KNaSb<sub>2</sub>O<sub>4</sub> [C2, no. 5] by r2SCAN => theoretical density 4.212 g cm⁻³, average distance from each atom to its closest neighbor 2.100 Å, a-axis length 7.533 Å, lattice constant b 8.780 Å, length of lattice vector c 5.526 Å, conventional-cell β 127.1 °
intermetallic TaTi<sub>2</sub>Ni<sub>6</sub>Al<sub>3</sub> [Immm, no. 71] by r2SCAN => theoretical density 7.730 g cm⁻³, average distance from each atom to its closest neighbor 2.537 Å, a-axis length 4.158 Å, lattice constant b 5.879 Å, length of lattice vector c 12.47 Å, mean nearest-neighbour (NN) distance of titanium for a coordination number of 8 2.544 Å
Pb<sub>2</sub>Ge<sub>3</sub>SeTe<sub>4</sub> [Imm2, no. 44] by r2SCAN => theoretical density 6.639 g cm⁻³, average distance from each atom to its closest neighbor 2.878 Å, a-axis length 4.246 Å, lattice constant b 6.141 Å, length of lattice vector c 23.44 Å, average nearest-neighbor distance at the 6-coordinate Pb site 3.199 Å
Ag<sub>4</sub>BC [P4/mmm, no. 123] by r2SCAN => theoretical density 8.613 g cm⁻³, average distance from each atom to its closest neighbor 2.417 Å, mean nearest-neighbour (NN) distance of boron for a coordination number of 8 2.414 Å, mean nearest-neighbour (NN) distance of carbon for a coordination number of 8 2.432 Å
intermetallic Co<sub>2</sub>CuAl [I4/mmm, no. 139] by r2SCAN => theoretical density 7.353 g cm⁻³, average distance from each atom to its closest neighbor 2.543 Å, a-axis length 3.641 Å, length of lattice vector c 7.101 Å, average nearest-neighbor distance at the 12-coordinate Co site 2.553 Å
yttrium copper zinc silicide (Y<sub>3</sub>CuZn<sub>3</sub>Si<sub>2</sub>) [P-62m, no. 189] by r2SCAN => theoretical density 5.763 g cm⁻³, average distance from each atom to its closest neighbor 2.700 Å, a-axis length 6.765 Å, length of lattice vector c 4.235 Å, average nearest-neighbor distance at the 9-coordinate Cu site 2.703 Å
InGaB<sub>2</sub>P<sub>4</sub> [Amm2, no. 38] by r2SCAN => theoretical density 4.073 g cm⁻³, average distance from each atom to its closest neighbor 2.139 Å, a-axis length 3.539 Å, lattice constant b 7.101 Å, length of lattice vector c 10.71 Å, avg. 1NN shell distance (P site) 2.203 Å
intermetallic WNi<sub>3</sub>Pt [Cm, no. 8] by r2SCAN => theoretical density 14.86 g cm⁻³, average distance from each atom to its closest neighbor 2.534 Å, a-axis length 8.142 Å, lattice constant b 3.621 Å, length of lattice vector c 5.825 Å, conventional-cell β 133.8 °
VWPd2 [Cmmm] by r2SCAN => theoretical density 12.79 g cm⁻³, average distance from each atom to its closest neighbor 2.681 Å, a-axis length 5.362 Å, lattice constant b 8.055 Å, length of lattice vector c 2.690 Å, average nearest-neighbor distance at the 12-coordinate Pd site 2.740 Å
BaClBr [P4/nmm, no. 129] by r2SCAN => theoretical density 3.933 g cm⁻³, average distance from each atom to its closest neighbor 3.242 Å, a-axis length 5.327 Å, length of lattice vector c 7.519 Å, average nearest-neighbor distance at the 8-coordinate Ba site 3.261 Å [lab value: BaClBr (Pnma): density 4.5 g/cm³ (Eu-doped)]
Ta2Ti2CN [P-3m1] by r2SCAN => theoretical density 10.21 g cm⁻³, average distance from each atom to its closest neighbor 2.145 Å, a-axis length 3.056 Å, length of lattice vector c 9.722 Å, average nearest-neighbor distance at the 3-coordinate Ti site 2.114 Å
intermetallic RbNaMg<sub>2</sub>Bi<sub>2</sub> [P4mm, no. 99] by r2SCAN => theoretical density 4.722 g cm⁻³, average distance from each atom to its closest neighbor 3.176 Å, a-axis length 4.813 Å, length of lattice vector c 8.730 Å, average nearest-neighbor distance at the 4-coordinate Bi site 2.981 Å
platinum zinc nitride (Pt<sub>6</sub>Zn<sub>2</sub>N) [P4/mmm, no. 123] by r2SCAN => theoretical density 16.72 g cm⁻³, average distance from each atom to its closest neighbor 2.349 Å, a-axis length 4.058 Å, length of lattice vector c 7.930 Å, avg. 1NN shell distance (Pt site) 2.633 Å
Cd7S2Se2Te3 [R3m] by PBEsol => theoretical density 5.581 g cm⁻³, average distance from each atom to its closest neighbor 2.632 Å, a-axis length 4.371 Å, length of lattice vector c 75.09 Å, average nearest-neighbor distance at the 4-coordinate Cd site 2.683 Å
Ti2FeH2 [I4/mmm] by r2SCAN => theoretical density 5.450 g cm⁻³, average distance from each atom to its closest neighbor 2.045 Å, a-axis length 2.911 Å, length of lattice vector c 11.04 Å, average nearest-neighbor distance at the 8-coordinate Fe site 2.554 Å
intermetallic BaPt<sub>4</sub>Zn [F-43m, no. 216] by r2SCAN => theoretical density 14.21 g cm⁻³, average distance from each atom to its closest neighbor 2.871 Å, a-axis length 7.716 Å, average nearest-neighbor distance at the 16-coordinate Zn site 3.233 Å